Crystal & Symmetry & Theory & Remark & Electronic thermal conductivity by Wiedemann Franz at 300 K [W/(m K)] & Bulk over shear modulus & Longitudinal sound speed [km/s] & Transverse sound speed [km/s] & Mean sound speed [km/s] & Debye temperature [K] & Minimum lattice thermal conductivity [W/(m K)] \\
\hline
AlSr$_4$Zn & P4/mmm & r2SCAN meta-GGA & metallic, and in good metals electrons carry most of the heat & 17 & 1.43 & 3.42 & 2.05 & 2.27 & 201 & 0.37 \\